Computed values

| Compound | Symmetry | System | Functional | Result |
|---|---|---|---|---|
| CaAu2Si2(100) | I4/mmm | 10.8 Å slab | HSE12+SOC | density of states within about 0.2 eV of the Fermi energy 0.301 states/eV per atom |
| Rh4CoGa5 | P4/mmm | - | r2SCAN | density of states within about 0.2 eV of the Fermi energy 0.264 states/eV per atom; spin polarization near the Fermi level 18.74 %; maximum site-projected spin moment 1.126 μB |